compound & system & functional & remark & result \\
\hline
Si-Si bond cleavage in SiH(SiH$_3$)$_2$-SiH$_3$ (a cluster model of silicon) by HF$_2$⁻ in aqueous solution & 1 additional explicit water molecule(s), etchant 1 mol/L, associative pathway & PBE0-D3(BJ)/SMD//B3LYP-D4 & this method missed its lab check; with so few waters the separated reactants lie too high, so the etchant seems too reactive & ΔG$_{RC}$ relative to isolated reactants (T = 25 °C) 36.3 kJ mol⁻¹; relative Gibbs energy of TS1 (Si-F formation, 25 °C, separated reactants taken as zero) 73.9 kJ mol⁻¹; relative Gibbs energy of intermediate 1 (adduct, 25 °C, separated reactants = 0) 68.6 kJ mol⁻¹; Gibbs free energy change at 25 °C from the separated reactants to the second intermediate, with the bond broken and a new group bonded to the central atom 108.6 kJ mol⁻¹; relative Gibbs energy of the post-reaction complex (25 °C, separated reactants as zero) -18.0 kJ mol⁻¹ \\
aqueous Si–Si hydrolysis of the silicon model cluster Si(SiH$_3$)(OH)$_2$–SiH$_3$ & microsolvated with 1 extra H2O, in neat H2O, associative (via adduct) & DLPNO-CCSD(T)/CBS//B3LYP-D4 plus ωB97M-V/SMD solvation & this method missed its lab check & ΔG$_{RC}$ relative to isolated reactants (T = 25 °C) 14.4 kJ mol⁻¹; ΔG‡(TS1) relative to separated reactants (Si–O formation + 2 H transfers, 25 °C) 124.0 kJ mol⁻¹; Gibbs free energy of the intermediate (adduct) relative to the separated reactants at 25 °C 106.6 kJ mol⁻¹; Gibbs free energy of TS2 (Si–Si cleavage and H transfer) relative to the separated reactants at 25 °C 126.3 kJ mol⁻¹; relative Gibbs energy of the post-reaction complex (25 °C, separated reactants as zero) -90.2 kJ mol⁻¹ \\
the aqueous cleavage of the Ge-Ge bond of Ge(GeH3)(OH)2-GeH3 (a cluster model of germanium) by water & 2 further explicit waters, in pure water, direct path with no adduct & ωB97M-V/SMD//B3LYP-D4 & this method missed its lab check & ΔG$_{RC}$ relative to isolated reactants (T = 25 °C) 13.9 kJ mol⁻¹; free energy of the first transition state (Ge–O bond formation, Ge–Ge bond breaking and hydrogen transfer) with respect to the isolated reactants at 25 °C 147.6 kJ mol⁻¹; free energy at 25 °C of the bond-cleaved intermediate with a new group on the centre, relative to the isolated reactants 133.9 kJ mol⁻¹; relative Gibbs energy of the post-reaction complex (25 °C, separated reactants as zero) 5.1 kJ mol⁻¹ \\
the aqueous cleavage of the Si-H bond of SiH(SiH3)(OH)-H (a cluster model of silicon) by HF & 3 further explicit waters, etchant at 1 mol/L, associative path & ωB97M-V/SMD//B3LYP-D4 & this method missed its lab check & ΔG$_{RC}$ relative to isolated reactants (T = 25 °C) 21.9 kJ mol⁻¹; Gibbs free energy of the intermediate (adduct) relative to the separated reactants at 25 °C 57.0 kJ mol⁻¹; free energy of the second transition state (Si–H bond breaking and hydrogen transfer) with respect to the isolated reactants at 25 °C 64.3 kJ mol⁻¹; relative Gibbs energy of the post-reaction complex (25 °C, separated reactants as zero) -72.6 kJ mol⁻¹ \\
reaction SiF$_3$-OH + H$_3$PO$_4$ + H$_3$O⁺ (Si–O cleavage, aq) & microsolvated by 3 additional H2O, c(preassociated etchant) = 1 mol/L, associative path & PBE0-D3(BJ)/SMD//B3LYP-D4 & this method missed its lab check & ΔG$_{RC}$ relative to isolated reactants (T = 25 °C) 24.9 kJ mol⁻¹; relative Gibbs energy of TS1 (Si-O formation, 25 °C, separated reactants taken as zero) 41.6 kJ mol⁻¹; relative Gibbs energy of intermediate 1 (adduct, 25 °C, separated reactants = 0) 14.9 kJ mol⁻¹; ΔG(separated reactants → TS2) at 25 °C (H transfer) 40.5 kJ mol⁻¹; Gibbs free energy of the second intermediate (adduct) relative to the separated reactants at 25 °C 26.6 kJ mol⁻¹; ΔG(isolated reactants → TS3) at 25 °C with Si-O bond breaking and H transfer in TS3 56.2 kJ mol⁻¹ \\
the aqueous cleavage of the Si-N bond of Si(OH)3-NHSi(NH2)3 (a cluster model of silicon nitride) by acid hydrolysis with H3O⁺ & 3 further explicit waters, etchant at 1 mol/L, associative path & PBE0-D3(BJ)/SMD//B3LYP-D4 & this method missed its lab check & ΔG$_{RC}$ relative to isolated reactants (T = 25 °C) -28.7 kJ mol⁻¹; relative Gibbs energy of TS1 (Si-O formation, 25 °C, separated reactants taken as zero) 29.3 kJ mol⁻¹; relative Gibbs energy of intermediate 1 (adduct, 25 °C, separated reactants = 0) 11.7 kJ mol⁻¹; ΔG(separated reactants → TS2) at 25 °C (H transfer) 16.2 kJ mol⁻¹; Gibbs free energy of the second intermediate (adduct) relative to the separated reactants at 25 °C -5.8 kJ mol⁻¹; Gibbs free energy of TS3 (Si-N bond cleavage) relative to the separated reactants at 25 °C -0.5 kJ mol⁻¹ \\
the aqueous cleavage of the Si-O bond of Si(OH)3-OSO2OH (a cluster model of SiO2 in sulfuric acid) by water (helped by NH3) & 3 further explicit waters, etchant at 1 mol/L, associative path & LC-ωPBE-D3(BJ)/SMD//B3LYP-D4 & this method missed its lab check & ΔG$_{RC}$ relative to isolated reactants (T = 25 °C) -96.4 kJ mol⁻¹; relative Gibbs energy of TS1 (Si-O formation, 25 °C, separated reactants taken as zero) -64.4 kJ mol⁻¹; Gibbs free energy of the intermediate (adduct) relative to the separated reactants at 25 °C -82.6 kJ mol⁻¹; G$_{rel}$(TS2) at 25 °C (Si–O bond rupture, isolated reactants = 0) -63.8 kJ mol⁻¹; relative Gibbs energy of the post-reaction complex (25 °C, separated reactants as zero) -101.1 kJ mol⁻¹ \\
In-N bond breaking by HF$_2$⁻(aq) in InN modeled as an InCl$_2$(H$_2$O)-NHIn(OH)$_2$(H$_2$O) cluster & 3 extra explicit H2O, [etchant] = 1 M, incoming ligand coordinates to the metal first & PBE0-D3(BJ)/SMD//B3LYP-D4 & this method missed its lab check; includes the metal's uptake of water; the metal may hold too few waters; forms with a further bridge, which can be much lower, were left out & ΔG$_{RC}$ relative to isolated reactants (T = 25 °C) -23.6 kJ mol⁻¹; relative Gibbs energy of TS1 (In-F formation, 25 °C, separated reactants taken as zero) -6.5 kJ mol⁻¹; relative Gibbs energy ΔG of the intermediate (bond uncleaved, incoming non-water group bound to the metal, 25 °C, separated reactants as zero) -36.8 kJ mol⁻¹; Gibbs free energy of TS2 (In–N bond cleavage with H transfer) relative to the separated reactants at 25 °C 17.0 kJ mol⁻¹; relative Gibbs energy of the post-reaction complex (25 °C, separated reactants as zero) -53.7 kJ mol⁻¹ \\
Si–H bond oxidation in SiH$_3$-H by aqueous ClO⁻ & 3 additional explicit water molecules, 1 M etchant, stepwise oxidation & ωB97M-V/C-PCM//B3LYP-D4 & this method missed its lab check & ΔG$_{RC}$ relative to isolated reactants (T = 25 °C) 39.8 kJ mol⁻¹; Gibbs free energy of the intermediate (adduct) relative to the separated reactants at 25 °C 45.7 kJ mol⁻¹; G(TS2) − G(separated reactants), H–O forming, Si–H breaking, O–Cl breaking, 25 °C 90.4 kJ mol⁻¹; relative Gibbs energy of the post-reaction complex (25 °C, separated reactants as zero) -383.0 kJ mol⁻¹ \\
oxidative attack of HO$_2$⁻ on the Si–Si bond of the Si(SiH$_3$)F$_2$–SiH$_3$ cluster model of Si in water & 6 additional explicit water molecules, 1 M etchant, stepwise oxidation & r2SCAN-D4/SMD//B3LYP-D4 & this method missed its lab check & ΔG$_{RC}$ relative to isolated reactants (T = 25 °C) 14.0 kJ mol⁻¹; relative Gibbs energy of intermediate 1 (adduct, 25 °C, separated reactants = 0) 5.7 kJ mol⁻¹; ΔG(separated reactants → TS2) at 25 °C (H transfer) 2.4 kJ mol⁻¹; Gibbs free energy of the second intermediate (adduct) relative to the separated reactants at 25 °C -37.7 kJ mol⁻¹; Gibbs free energy of TS3 relative to separated reactants, Si-O formation with Si-Si and O-O cleavage and H transfer, at 25 °C -43.9 kJ mol⁻¹; relative Gibbs energy of the post-reaction complex (25 °C, separated reactants as zero) -577.6 kJ mol⁻¹ \\
aqueous cleavage of the Si-O bond of Si(OH)3-OC2H5 (a cluster model of deposited SiO2) by HF with H3O⁺ & microsolvated by 3 additional H2O, c(preassociated etchant) = 1 mol/L, associative path & ωB97M-V/SMD//B3LYP-D4 & this method missed its lab check & ΔG$_{RC}$ relative to isolated reactants (T = 25 °C) 23.0 kJ mol⁻¹; ΔG‡(TS1) relative to separated reactants (Si–F formation + 3 H transfers, 25 °C) 59.7 kJ mol⁻¹; Gibbs free energy of the intermediate (adduct) relative to the separated reactants at 25 °C 8.2 kJ mol⁻¹; G$_{rel}$(TS2) at 25 °C (Si–O bond rupture, isolated reactants = 0) 12.4 kJ mol⁻¹; relative Gibbs energy of the post-reaction complex (25 °C, separated reactants as zero) -8.6 kJ mol⁻¹ \\
H$_3$O⁺-mediated Al–N bond hydrolysis in Al(OH)$_2$(H$_2$O)–NH$_2$ (AlN cluster model) in aqueous solution & 3 extra explicit H2O, [etchant] = 1 M, hydrolysis pathway & ωB97M-V/SMD//B3LYP-D4 & this method missed its lab check; includes the metal's uptake of water; the metal may hold too few waters & ΔG$_{RC}$ relative to isolated reactants (T = 25 °C) -6.7 kJ mol⁻¹; transition-state Gibbs energy measured from the separated reactants, for breaking of the Al-N bond and transfer of H, 25 °C 31.7 kJ mol⁻¹; relative Gibbs energy of the post-reaction complex (25 °C, separated reactants as zero) -24.8 kJ mol⁻¹ \\
the aqueous cleavage of the Ga-O bond of Ga(OH)2(H2O)-OGa(OH)2(H2O) (a cluster model of Ga2O3) by oxalic acid & 3 further explicit waters, etchant at 1 mol/L, a path on which the metal first binds the new group & PBE0-D3(BJ)/SMD//B3LYP-D4 & this method missed its lab check; includes the metal's uptake of water; the metal may hold too few waters; forms with a further bridge, which can be much lower, were left out & ΔG$_{RC}$ relative to isolated reactants (T = 25 °C) -13.4 kJ mol⁻¹; relative Gibbs energy of TS1 (Ga-O formation, 25 °C, separated reactants taken as zero) -5.7 kJ mol⁻¹; Gibbs free energy at 25 °C of intermediate Int1 (after the metal binds a new ligand other than water, before bond cleavage) referenced to the infinitely separated reactants -35.4 kJ mol⁻¹; relative Gibbs energy of the post-reaction complex (25 °C, separated reactants as zero) -64.9 kJ mol⁻¹ \\
aqueous cleavage of the Si-O bond of SiF-O at a bridgehead of the cage Si(OSiH2O)3SiH (a cluster model of SiO2) by HF & with 3 extra explicit water molecules and 1 M etchant, via an associative route & ωB97M-V/C-PCM//B3LYP-D4 & this method missed its lab check & ΔG$_{RC}$ relative to isolated reactants (T = 25 °C) 36.9 kJ mol⁻¹; G(TS1) − G(separated reactants) for Si–F bond formation with H transfer at 25 °C 63.7 kJ mol⁻¹; relative Gibbs energy of intermediate 1 (adduct, 25 °C, separated reactants = 0) 51.8 kJ mol⁻¹; Gibbs free energy of the second intermediate (adduct) relative to the separated reactants at 25 °C 42.3 kJ mol⁻¹; Gibbs free energy of TS3 (Si-O bond cleavage) relative to the separated reactants at 25 °C 42.0 kJ mol⁻¹; relative Gibbs energy of the post-reaction complex (25 °C, separated reactants as zero) 16.6 kJ mol⁻¹ \\
the aqueous cleavage of the Si-N bond of Si(OH)3-NHSiH3 (a cluster model of silicon nitride) by HF2⁻ & no further explicit waters, etchant at 1 mol/L, associative path & ωB97M-V/C-PCM//B3LYP-D4 & this method missed its lab check; with so few waters the separated reactants lie too high, so the etchant seems too reactive & ΔG$_{RC}$ relative to isolated reactants (T = 25 °C) -4.4 kJ mol⁻¹; relative Gibbs energy of TS1 (Si-F formation, 25 °C, separated reactants taken as zero) 27.1 kJ mol⁻¹; relative Gibbs energy of intermediate 1 (adduct, 25 °C, separated reactants = 0) 9.1 kJ mol⁻¹; ΔG(separated reactants → TS2) at 25 °C (H transfer) 44.2 kJ mol⁻¹; Gibbs free energy of the second intermediate (adduct) relative to the separated reactants at 25 °C 8.5 kJ mol⁻¹; Gibbs free energy of TS3 (Si-N bond cleavage) relative to the separated reactants at 25 °C 8.9 kJ mol⁻¹ \\
aqueous oxidation of the Si-H bond of SiH2(CH3)-H (a cluster model of hydrogen-rich SiC or SiCO) by H2O2 & one-step oxidation, [etchant] = 1 M, 3 extra explicit H2O & ωB97M-V/SMD//B3LYP-D4 & this method missed its lab check & ΔG$_{RC}$ relative to isolated reactants (T = 25 °C) 27.6 kJ mol⁻¹; G(TS) − G(separated reactants) at 25 °C for forming Si-O and H-O while breaking Si-H and O-O 143.8 kJ mol⁻¹; relative Gibbs energy of the post-reaction complex (25 °C, separated reactants as zero) -404.7 kJ mol⁻¹ \\
attack of aqueous HF$_2$⁻ that breaks the Si–Si bond of the Si cluster model SiF$_3$-SiF$_3$ & with 3 extra explicit water molecules and 1 M etchant, via an associative route & r2SCAN-D4/SMD//B3LYP-D4 & this method missed its lab check & ΔG$_{RC}$ relative to isolated reactants (T = 25 °C) -24.7 kJ mol⁻¹; relative Gibbs energy of intermediate 1 (adduct, 25 °C, separated reactants = 0) -60.9 kJ mol⁻¹; relative free energy ΔG of transition state 2 (Si–F bond making accompanied by 2 H transfers) at 25 °C with the separated reactants taken as zero -59.1 kJ mol⁻¹; Gibbs free energy of the second intermediate (adduct) relative to the separated reactants at 25 °C -78.7 kJ mol⁻¹; Gibbs energy of the third transition state relative to the separated reactants, Si-Si breaks, 25 °C -28.4 kJ mol⁻¹; INT3 free energy at 25 °C referenced to infinitely separated reactants (after bond scission, with a new group on the reaction center) -48.1 kJ mol⁻¹ \\
the aqueous cleavage of the Si-Ge bond of Si(GeH3)3-GeH3 (a cluster model of SiGe) by HF2⁻ with NH4⁺ & 3 further explicit waters, etchant at 1 mol/L, its parts already together, direct path with no adduct & ωB97M-V/SMD//B3LYP-D4 & this method missed its lab check & ΔG$_{RC}$ relative to isolated reactants (T = 25 °C) 26.7 kJ mol⁻¹; Gibbs free energy of the first transition state (Si–F formation, Si–Ge cleavage and H transfer) relative to the separated reactants at 25 °C 108.9 kJ mol⁻¹; free energy at 25 °C of the bond-cleaved intermediate with a new group on the centre, relative to the isolated reactants 101.2 kJ mol⁻¹; ΔG(separated reactants → TS2) at 25 °C (H transfer) 108.5 kJ mol⁻¹; relative Gibbs energy of the post-reaction complex (25 °C, separated reactants as zero) -4.4 kJ mol⁻¹ \\
the aqueous cleavage of the Si-O bond of Si(OH)F2-OSiH3 (a cluster model of SiO2) by HF & 6 further explicit waters, etchant at 1 mol/L, associative path & LC-ωPBE-D3(BJ)/SMD//B3LYP-D4 & this method missed its lab check & ΔG$_{RC}$ relative to isolated reactants (T = 25 °C) 18.2 kJ mol⁻¹; relative Gibbs energy of TS1 (Si-F formation, 25 °C, separated reactants taken as zero) 32.5 kJ mol⁻¹; relative Gibbs energy of intermediate 1 (adduct, 25 °C, separated reactants = 0) 5.2 kJ mol⁻¹; Gibbs free energy of the second intermediate (adduct) relative to the separated reactants at 25 °C 32.9 kJ mol⁻¹; Gibbs free energy of TS3 (Si-O bond cleavage) relative to the separated reactants at 25 °C 46.6 kJ mol⁻¹; relative Gibbs energy of the post-reaction complex (25 °C, separated reactants as zero) 19.3 kJ mol⁻¹ \\
oxidation of the Si–H bond in the SiGe cluster model SiH(GeH$_3$)$_2$–H by H$_2$SO$_5$ in aqueous solution & 1 mol dm⁻³ preassociated etchant, 3 further water molecules treated explicitly, oxidation in one elementary step & ωB97M-V/SMD//B3LYP-D4 & this method missed its lab check & ΔG$_{RC}$ relative to isolated reactants (T = 25 °C) 31.9 kJ mol⁻¹; relative Gibbs energy of the post-reaction complex (25 °C, separated reactants as zero) -396.5 kJ mol⁻¹ \\
aqueous oxidation of the Si-P bond of SiH2(OH)-PH2 (a cluster model of phosphorus-doped silicon) by H2O2 with F⁻ & extra explicit H2O: 3, etchant: 1 M and preassociated, oxidation: multistep & PBE0-D3(BJ)/SMD//B3LYP-D4 & this method missed its lab check & ΔG$_{RC}$ relative to isolated reactants (T = 25 °C) 5.0 kJ mol⁻¹; G(TS1) − G(separated reactants) for Si–O bond formation with H transfer at 25 °C 55.0 kJ mol⁻¹; Gibbs free energy of the intermediate (adduct) relative to the separated reactants at 25 °C 50.8 kJ mol⁻¹; Gibbs free energy of TS2 relative to the free reactants at 25 °C (P–O forms, Si–P breaks, O–O breaks and 2 H transfers) 63.1 kJ mol⁻¹; relative Gibbs energy of the post-reaction complex (25 °C, separated reactants as zero) -393.5 kJ mol⁻¹ \\
reaction in which H$_2$SO$_5$ oxidises the Ge–Ge bond of the germanium model fragment Ge(GeH$_3$)(OH)$_2$-GeH$_3$ in an aqueous medium & extra explicit H2O: 3, etchant: 1 M and preassociated, oxidation: multistep & PBE0-D3(BJ)/SMD//B3LYP-D4 & this method missed its lab check & ΔG$_{RC}$ relative to isolated reactants (T = 25 °C) -5.1 kJ mol⁻¹; Gibbs free energy of the intermediate (adduct) relative to the separated reactants at 25 °C 22.0 kJ mol⁻¹; Gibbs energy of the second transition state relative to the separated reactants (2 Ge-O bonds form, Ge-Ge breaks, O-O breaks and 2 H transfers, 25 °C) 83.3 kJ/mol; relative Gibbs energy of the post-reaction complex (25 °C, separated reactants as zero) -382.3 kJ mol⁻¹ \\
Si-C bond of Si(OH)$_3$-CH$_2$F cleaved by water in aqueous solution (a cluster model of an as-made or plasma-treated low-k film) & associative mechanism, in pure water, 3 extra water molecules treated explicitly & ωB97M-V/SMD//B3LYP-D4 & this method missed its lab check & ΔG$_{RC}$ relative to isolated reactants (T = 25 °C) 10.4 kJ mol⁻¹; Gibbs free energy of the intermediate (adduct) relative to the separated reactants at 25 °C 86.1 kJ mol⁻¹; TS2 free energy relative to the reactants at infinite separation (Si-C breaking, transfer of 2 H, T = 25 °C) 177.4 kJ mol⁻¹; relative Gibbs energy of the post-reaction complex (25 °C, separated reactants as zero) -96.1 kJ mol⁻¹ \\
Si-N bond-breaking reaction in wet etching of silicon nitride by aqueous H$_3$PO$_4$ plus H$_3$O⁺ (cluster model Si(OH)$_3$-NH$_2$) & microsolvated by 3 additional H2O, c(preassociated etchant) = 1 mol/L, associative path & ωB97M-V/C-PCM//B3LYP-D4 & this method missed its lab check & ΔG$_{RC}$ relative to isolated reactants (T = 25 °C) -26.8 kJ mol⁻¹; relative Gibbs energy of TS1 (Si-O formation, 25 °C, separated reactants taken as zero) -1.1 kJ mol⁻¹; Gibbs free energy of the intermediate (adduct) relative to the separated reactants at 25 °C -29.8 kJ mol⁻¹; Gibbs free energy of TS2 (Si–N bond cleavage with H transfer) relative to the separated reactants at 25 °C -12.2 kJ mol⁻¹; relative Gibbs energy of the post-reaction complex (25 °C, separated reactants as zero) -93.3 kJ mol⁻¹ \\
wet-etch step in which aqueous H$_2$F$_3$⁻ breaks the Si-O bond of Si(OH)$_2$-O in a Si(OH)$_2$O(SiH$_2$O)$_2$ ring model of strained SiO$_2$ & with 3 extra explicit water molecules and 1 M etchant, via an associative route & PBE0-D3(BJ)/SMD//B3LYP-D4 & this method missed its lab check & ΔG$_{RC}$ relative to isolated reactants (T = 25 °C) 6.8 kJ mol⁻¹; G(TS1) − G(separated reactants) for Si–F bond formation with H transfer at 25 °C 53.1 kJ mol⁻¹; Gibbs free energy of the intermediate (adduct) relative to the separated reactants at 25 °C 30.0 kJ mol⁻¹; Gibbs free energy of TS2 (Si–O bond cleavage with H transfer) relative to the separated reactants at 25 °C 40.4 kJ mol⁻¹; relative Gibbs energy of the post-reaction complex (25 °C, separated reactants as zero) -6.4 kJ mol⁻¹ \\
the aqueous cleavage of the Si-N bond of SiF3-N(CH3)SiH3 (a cluster model of SiCN) by OH⁻ & 3 further explicit waters, etchant at 1 mol/L, associative path & DLPNO-CCSD(T)/CBS//B3LYP-D4 plus ωB97M-V/SMD solvation & this method missed its lab check & ΔG$_{RC}$ relative to isolated reactants (T = 25 °C) 37.8 kJ mol⁻¹; G(TS1) − G(separated reactants) for Si–O bond formation with H transfer at 25 °C 43.5 kJ mol⁻¹; relative Gibbs energy of intermediate 1 (adduct, 25 °C, separated reactants = 0) -60.7 kJ mol⁻¹; ΔG(separated reactants → TS2) at 25 °C (H transfer) -12.0 kJ mol⁻¹; Gibbs free energy of the second intermediate (adduct) relative to the separated reactants at 25 °C -18.5 kJ mol⁻¹; ΔG(INT3, adduct) vs. separated reactants at 25 °C -36.1 kJ mol⁻¹ \\
H$_3$O⁺-mediated Ti–O bond hydrolysis in Ti(OH)$_3$–OTi(OH)$_3$ (TiO$_2$ cluster model) in aqueous solution & no added explicit waters, c(etchant) = 1 mol dm⁻³, via hydrolysis & ωB97M-V/SMD//B3LYP-D4 & this method missed its lab check; includes the metal's uptake of water; the metal may hold too few waters; with so few waters the separated reactants lie too high, so the etchant seems too reactive; forms with a further bridge, which can be much lower, were left out & ΔG$_{RC}$ relative to isolated reactants (T = 25 °C) -48.8 kJ mol⁻¹; transition-state Gibbs energy measured from the separated reactants, for breaking of the Ti-O bond and transfer of H, 25 °C 3.5 kJ mol⁻¹; relative Gibbs energy of the post-reaction complex (25 °C, separated reactants as zero) -5.1 kJ mol⁻¹ \\
aqueous oxidation of the Ge-Ge bond of Ge(OGeH3)(GeH3)2-GeH3 (a cluster model of germanium under its native oxide) by peracetic acid & 3 additional explicit water molecules, 1 M etchant, stepwise oxidation & PBE0-D3(BJ)/SMD//B3LYP-D4 & this method missed its lab check & ΔG$_{RC}$ relative to isolated reactants (T = 25 °C) 16.3 kJ mol⁻¹; relative Gibbs energy of TS1 (Ge-O formation, 25 °C, separated reactants taken as zero) 86.3 kJ mol⁻¹; Gibbs free energy of the intermediate (adduct) relative to the separated reactants at 25 °C 31.5 kJ mol⁻¹; ΔG(25 °C) for separated reactants → TS2 (Ge–Ge and O–O cleavage with Ge–O formation and H transfer) 93.1 kJ mol⁻¹; relative Gibbs energy of the post-reaction complex (25 °C, separated reactants as zero) -342.2 kJ mol⁻¹ \\
Ge-Si bond breaking by NH$_2$O⁻(aq) in SiGe modeled as a GeH(SiH$_3$)(OH)-SiH$_3$ cluster & reactants plus 3 explicit H2O, etchant conc. 1 M, direct non-adduct route & LC-ωPBE-D3(BJ)/SMD//B3LYP-D4 & this method missed its lab check & ΔG$_{RC}$ relative to isolated reactants (T = 25 °C) 1.9 kJ mol⁻¹; free energy at 25 °C of the bond-cleaved intermediate with a new group on the centre, relative to the isolated reactants 84.5 kJ mol⁻¹; ΔG(separated reactants → TS2) at 25 °C (H transfer) 95.5 kJ mol⁻¹; relative Gibbs energy of the post-reaction complex (25 °C, separated reactants as zero) -0.9 kJ mol⁻¹ \\
aqueous oxidation of the Si-Si bond of SiH(OSiH3)2-SiH3 (a cluster model of silicon's native oxide) by ClO⁻ & 3 additional explicit water molecules, 1 M etchant, stepwise oxidation & ωB97M-V/SMD//B3LYP-D4 & this method missed its lab check & ΔG$_{RC}$ relative to isolated reactants (T = 25 °C) 32.2 kJ mol⁻¹; relative Gibbs energy of TS1 (Si-O formation, 25 °C, separated reactants taken as zero) 35.3 kJ mol⁻¹; Gibbs free energy of the intermediate (adduct) relative to the separated reactants at 25 °C 18.2 kJ mol⁻¹; Gibbs energy of the second transition state relative to the separated reactants (Si-O forms, Si-Si breaks and O-Cl breaks, 25 °C) 33.7 kJ/mol; relative Gibbs energy of the post-reaction complex (25 °C, separated reactants as zero) -499.3 kJ mol⁻¹ \\
Si–O scission in Si(OH)$_3$-OH(aq) by F⁻(aq) & no further explicit solvent waters, etchant at 1 M, associative pathway & ωB97M-V/C-PCM//B3LYP-D4 & this method missed its lab check; with so few waters the separated reactants lie too high, so the etchant seems too reactive & ΔG$_{RC}$ relative to isolated reactants (T = 25 °C) -37.2 kJ mol⁻¹; relative Gibbs energy of TS1 (Si-F formation, 25 °C, separated reactants taken as zero) -22.0 kJ mol⁻¹; Gibbs free energy of the intermediate (adduct) relative to the separated reactants at 25 °C -39.5 kJ mol⁻¹; Gibbs free energy of TS2 (Si–O bond cleavage with H transfer) relative to the separated reactants at 25 °C 20.7 kJ mol⁻¹; relative Gibbs energy of the post-reaction complex (25 °C, separated reactants as zero) -30.2 kJ mol⁻¹ \\
the aqueous cleavage of the Si-O bond of Si(OH)3-OSi(NH2)3 (a cluster model of silicon oxynitride) by OH⁻ & 3 further explicit waters, etchant at 1 mol/L, associative path & r2SCAN-D4/SMD//B3LYP-D4 & this method missed its lab check & ΔG$_{RC}$ relative to isolated reactants (T = 25 °C) -17.2 kJ mol⁻¹; relative Gibbs energy of TS1 (Si-O formation, 25 °C, separated reactants taken as zero) 44.6 kJ mol⁻¹; Gibbs free energy of the intermediate (adduct) relative to the separated reactants at 25 °C 14.0 kJ mol⁻¹; G$_{rel}$(TS2) at 25 °C (Si–O bond rupture, isolated reactants = 0) 26.7 kJ mol⁻¹; relative Gibbs energy of the post-reaction complex (25 °C, separated reactants as zero) -17.4 kJ mol⁻¹ \\